{"formula": "HfO2 bulk phase", "sg": "P21/c", "case": "etch reaction HfO2(s) + 4 CH3SH(g) → Hf(SCH3)4(g) + 2 H2O(g)", "xc": "HSE06-D3(BJ)//r2SCAN+rVV10", "remark": "only r2SCAN+rVV10 has a lab check's verdict", "ΔE_rxn per atom removed (overall reaction) [eV]": 3.50}
{"formula": "Na adatom on a free-standing 1H-WS2 monolayer containing a single top-layer S vacancy", "xc": "rev-vdW-DF2 on r2SCAN+rVV10 geometries", "remark": "not checked against measurements", "through-sheet diffusion barrier from above, starting at the landing site [eV]": 8.49, "energy barrier for penetration through the sheet from below, measured from the landing site [eV]": 8.12}
{"formula": "a-SiO2, surface OH number density = 4.1 per nm²", "case": "etch step (*O)3Si(OH) + H2O(g) + H2O(g) → (*O)2Si(OH)2 + *OH + H2O(g) (H2O breaking the Si-O back bond, with a second H2O as the proton's relay), at one SiO₄ unit with initial-state Si–O distances of 1.59, 1.61, 1.64 and 1.65 Å, lateral cell area 1.45 nm²", "xc": "transition-state theory on ωB97M-V//r2SCAN+rVV10", "remark": "r2SCAN+rVV10 missed its lab check on barriers; a higher saddle may lie on the way; one patch of a glass that a learned potential made; one site of one small amorphous model; the surface is metastable, as it has a lower form", "log10 of the rate constant (s⁻¹) from the adsorbed state at 25 °C": -11.0, "log10 of the rate constant (s⁻¹) from the adsorbed state at 250 °C": -1.5, "log10 of the rate constant (s⁻¹) from the adsorbed state at 600 °C": 3.5}
{"formula": "monoclinic O2Zr", "sg": "#14", "case": "hydrogen interstitial complexed with zirconium-site yttrium, charge 0, C1 symmetry, atom: the defect's H, with 1 O, 1 Zr and 1 Y as neighbours", "xc": "r2SCAN", "highest local vibrational mode (LVM) frequency with only this atom allowed to move [1/cm]": 3447, "Einstein wavenumber along the intermediate principal axis (all other atoms fixed) [1/cm]": 844, "Einstein wavenumber along the softest principal axis (all other atoms fixed) [1/cm]": 715}
{"formula": "gas-phase reaction Si(CH3)2(N(CH3)2)2 + Si(OCH3)(OSiH3)3 → Si(CH3)2(N(CH3)2)(OSi(OSiH3)3) + N(CH3)3", "case": "second reactant: a molecular model of a methoxy group; surface modeled: silica", "xc": "transition-state theory with Eckart tunneling on r2SCAN-D4//ωB97X-D3(BJ)", "remark": "not checked against measurements", "decadic logarithm of the reaction rate constant in cm³ per molecule per second at 100 °C in the high-pressure limit": -52.9, "decadic logarithm of the reaction rate constant in cm³ per molecule per second at 200 °C in the high-pressure limit": -45.5, "decadic logarithm of the reaction rate constant in cm³ per molecule per second at 300 °C in the high-pressure limit": -40.7, "decadic logarithm of the reaction rate constant in cm³ per molecule per second at 400 °C in the high-pressure limit": -37.2}
{"formula": "amorphous In-Zn oxide (In:Zn = 1:3)", "case": "In atom (with a share of the trapped electrons; neighbours O at 2.13, 2.25, 2.25 and 2.27 Å; nearest metal Zn at 2.70 Å; 4.24 Å from the defect) at interstitial H (charge -1; as a hydroxyl; nearest metals Zn at 2.2 Å, Zn at 2.3 Å, In at 2.5 Å, In at 2.6 Å and In at 2.6 Å)", "xc": "HSE06 on r2SCAN geometries", "remark": "such values missed their lab check, which had only other elements; a learned potential made the glass; it may ionize in a larger cell; metals trap two of the electrons, and in HSE06 such forms are almost never as stable as charge +1; includes a lasting rearrangement of the glass; the sign means little, as η is near 1", "QCC C_Q for In-115 [MHz]": -269, "EFG tensor asymmetry": 0.91}
{"formula": "an isolated pair of neutral Y and In atoms", "case": "lowest electronic state found, spin-unrestricted", "xc": "scalar-relativistic r2SCAN", "net number of unpaired spins at a separation of 0.3 Å": 4, "net number of unpaired spins at a separation of 0.35 Å": 4, "net number of unpaired spins at a separation of 0.4 Å": 2, "net number of unpaired spins at a separation of 0.45 Å": 2, "net number of unpaired spins at a separation of 0.5 Å": 4, "net number of unpaired spins at a separation of 0.6 Å": 4}
{"formula": "amorphous Si4O5N2 network", "case": "reaction Si-O + HF → Si-F + H-O of one molecule with one Si-O bond, single typical site: bond length 1.61 Å, Si under attack with 2 O and 2 N neighbors, departing O with 2 Si neighbors and a bond angle of 167°", "xc": "PBE0-D3(BJ) on r2SCAN+rVV10 geometries", "remark": "a learned potential made the glass", "calculated E_g(Γ) before the molecule arrives [eV]": 6.07, "calculated Γ-point band gap of the supercell in the pre-reaction complex [eV]": 6.10, "calculated Γ-point band gap of the product supercell [eV]": 6.11}
{"formula": "Ru(C2H5)Cp(CO)2 adsorbed on Ru(0001) precovered with 1.9 (Cp) per nm²", "case": "cell cross-section 1.59 nm^2", "xc": "rev-vdW-DF2", "nearest-neighbor distance from adsorbate Ru to surface Ru [Å]": 2.84, "shortest C-Ru distance (adsorbate C, surface Ru) [Å]": 2.07, "shortest O-Ru distance (adsorbate O, surface Ru) [Å]": 2.13, "longest Ru-C bond length in the adsorbate [Å]": 2.34, "longest C–C bond in the adsorbed species [Å]": 1.52, "longest C-O bond length in the adsorbate [Å]": 1.27}
{"formula": "amorphous InGaZnO_x (In/Ga/Zn molar ratio 4/2/3)", "case": "O atom (bonded to 1 Ga and 3 Zn; 3.29 Å from the defect) at an O vacancy holding two H (charge +2; as one H on metal and a hydroxyl; the missing O was bonded to 3 In; nearest metals In at 2.1 Å, In at 2.5 Å, Zn at 2.8 Å, In at 2.9 Å and Zn at 3.4 Å)", "xc": "r2SCAN", "remark": "such values missed their lab check; a learned potential made the glass", "C_Q(¹⁷O) [MHz]": -3.75, "EFG tensor asymmetry": 0.60}
{"formula": "gaseous WCl3Br2", "case": "name: dibromotrichlorotungsten", "xc": "ωB97M-V//ωB97X-D3(BJ)", "W 5d character of the added electron's orbital in the geometry-optimised anion [%]": 66, "Br 4p character of the added electron's orbital in the geometry-optimised anion [%]": 20, "Cl 3p character of the added electron's orbital in the geometry-optimised anion [%]": 11, "excess-electron orbital RMS radius (optimised anion) [Å]": 1.8}
{"formula": "formation of the F⁺ fragment ion from gaseous SnH2F2⁺ by neutral loss of SnH2F", "xc": "ωB97M-V//ωB97X-D3(BJ)", "remark": "not checked against measurements", "E_diss at 0 K [eV]": 10.71}
{"formula": "amorphous indium gallium oxide with an atomic In:Ga ratio of 1:2", "case": "O atom (of those within 4 Å) whose 1s level changes most at an O vacancy holding one H (charge +1)", "xc": "HSE06 ΔSCF on r2SCAN geometries", "remark": "not checked against measurements; a learned potential made the glass; some sites include a lasting rearrangement of the glass", "site-to-site variation (1σ) in the O 1s core-level shift across 6 sites [eV]": 0.37}
{"formula": "amorphous InGaZnO_x (In/Ga/Zn molar ratio 1/1/2)", "case": "O atom (bonded to 3 In; to 3 In and 1 Zn without the defect; 3.25 Å from the defect) at interstitial H (charge +1; as a hydroxyl; nearest metals Zn at 2.5 Å, Zn at 2.6 Å, In at 2.7 Å, In at 2.8 Å and Ga at 2.9 Å)", "xc": "r2SCAN", "remark": "not checked against measurements; a learned potential made the glass; includes a lasting rearrangement of the glass; without the cell's charged background, about 0.2 eV higher per unit of positive charge; with the core hole its sign may differ", "initial-state chemical shift of the O 1s binding energy from its mean in the defect-free film [eV]": 0.22, "defect-induced initial-state shift in the O 1s binding energy of the same atom [eV]": -0.03}
{"formula": "amorphous phase of InGaZnO4 (270 K/ps quench)", "case": "hydroxyl's O at an O vacancy holding two H (charge +2)", "xc": "LAK ΔSCF on r2SCAN geometries", "remark": "a learned potential made the glass; without the cell's charged background, about 0.2 eV higher per unit of positive charge; some sites include a lasting rearrangement of the glass", "O 1s ⟨ΔE_b⟩ over 8 sites (zero at the mean O binding energy of the film without defects) [eV]": 1.66, "lowest of 8 site-resolved oxygen 1s binding-energy shifts, with the oxygen mean in the defect-free film taken as zero [eV]": 0.93, "O 1s core-level shift (CLS) from the mean O 1s BE of the defect-free film, maximum across 8 sites [eV]": 2.15}
{"formula": "β-Si3N4(0001) with 6.0 NH2 and 6.0 NH per nm²", "case": "Hf atom (in Cl4H5HfN3Ta; bonded to 3 N, and to 4 N of the surface) of the adsorbed product of the step Hf-N-H* + TaCl5 → Hf-N-TaCl4* + HCl (earlier: HfCl4 binds at N-H and loses Cl as HCl, then NH3 replaces the grafted group's Cl with NH2, releasing HCl (three times)), coverage 0.67 per nm²", "xc": "HSE06 ΔSCF on r2SCAN+rVV10 geometries", "remark": "not checked against measurements; the product may have lower forms; less sure for a transition metal in a compound", "hafnium 4f7/2 core-electron binding energy shift (ΔCEBE) from Hf bonded to 4 Cl in gaseous HfCl4 [eV]": -4.92}
{"formula": "gas-phase reaction Ge(NEtMe)4 → Ge(NEtMe)3 + NEtMe", "xc": "a collision-limit estimate on ωB97M(2)//PBE0-D3(BJ)", "remark": "not checked against measurements", "upper limit of log10 k∞ (k∞ in s⁻¹) at 200 °C": -13.4, "upper limit of log10 k∞ (k∞ in s⁻¹) at 300 °C": -7.4, "upper limit of log10 k∞ (k∞ in s⁻¹) at 400 °C": -3.1}
{"formula": "4H-CSi", "case": "silicon-site cobalt, 2b site, 4 C neighbours, mean distance 1.89 Å, μ_i = μ_i(elemental phase)", "xc": "HSE06", "remark": "a hybrid suits this metal reservoir poorly; not checked against measurements", "E_form (E_F at midgap) [eV]": 3.80, "q minimizing the formation energy E_f(q) at E_F = E_g/2 above the VBM [e]": -1, "formation energy in the +1 charge state with the Fermi level at the valence band maximum [eV]": 3.33, "formation energy in the 0 charge state with the Fermi level at the valence band maximum [eV]": 4.20, "formation energy in the -1 charge state with the Fermi level at the valence band maximum [eV]": 5.37, "formation energy in the -2 charge state with the Fermi level at the valence band maximum [eV]": 7.21}
{"formula": "the gas-phase ion-pair formation e⁻ + ZrCl(NH2)3 → Zr(NH2)3⁺ + Cl⁻ + e⁻", "xc": "CCSD(T)//ωB97X-D3(BJ)", "remark": "not checked against measurements", "reaction threshold energy from thermochemistry at 0 K [eV]": 7.51}
{"formula": "silicon vacancy close to the Si(001)/Si4O5N2 interface", "case": "on the Si side, 3.3 Å from interface 2, site with 4 Si nearest neighbors, Fermi level at the Si valence band maximum, Si reservoir", "xc": "HSE06", "remark": "one site in one model; includes a wider rearrangement of the stack; probably a metastable form; not converged with the cell's size; not checked against measurements", "formation energy (q = 0) [eV]": 3.27}
{"formula": "amorphous InGaZnO_x (In/Ga/Zn molar ratio 2/3/1)", "case": "O atom (bonded to 3 Ga at 1.85 to 1.93 Å), quenched, defect-free, sample ID 2", "xc": "LAK on r2SCAN geometries", "remark": "such values missed their lab check; a learned potential made the glass", "C_Q(¹⁷O) [MHz]": 4.47}
{"formula": "α-Al2O3", "case": "aluminum-site zirconium", "xc": "DD-RSH-CAM", "remark": "less sure for a partly filled d or f shell; a charge may not be stable; the host's gap may be too wide; this method missed its lab check", "transition level ε(−/2−) measured from the VBM [eV]": 9.42, "transition level ε(−/2−) measured down from the CBM [eV]": 0.56, "transition level ε(2−/3−) measured from the VBM [eV]": 9.65, "transition level ε(2−/3−) measured down from the CBM [eV]": 0.33}
{"formula": "otherwise bare Si(001)-2×1", "case": "band of the Si-H stretch of SiH bonded to three Si (one mode per cell) at the reacting site before the step Cl* + H* → HCl(g) (at the two atoms of one dimer (Si-Cl and Si-H)), supercell cross-section 2.4 nm²", "xc": "r2SCAN+rVV10", "remark": "not checked against measurements; this method's intensities are noisy on Si and Ge, and weak ones by twofold or more", "IR intensity per cell with the field normal to the surface [km/mol]": 14}
{"formula": "aqueous-phase silicon–nitrogen bond cleavage by HF with participation of H3O⁺ in hydrogen-rich nitride or polysilazane modeled as the SiH3–NHSiH3 cluster", "case": "microsolvated by 3 additional H2O, c(preassociated etchant) = 1 mol/L, associative path", "xc": "ωB97M-V/C-PCM//B3LYP-D4", "remark": "this method missed its lab check; the change with temperature is unreliable; ωB97M-V's Si-N barriers are far below those from measured etch rates", "per-bond log10 TST rate (rate in s⁻¹) for 1 M preassociated etchant at T = 80 °C": 8.5}